First-principles data

Q: What does r²SCAN give for RhSnTe in P21/c?
A: The shear modulus is 59.3 GPa, the modulus of elasticity in tension is 149 GPa, the Poisson ratio (ν) is 0.26, the volumetric mass density is 8.55 g/cm3, the hydrostatic bulk modulus is 101 GPa and the Ranganathan–Ostoja-Starzewski anisotropy index is 0.60.

Task: estimate the r²SCAN result for HfOS in P2$_{1}$3, cubic.
Answer: r2SCAN band gap before spin-orbit correction 3.29 eV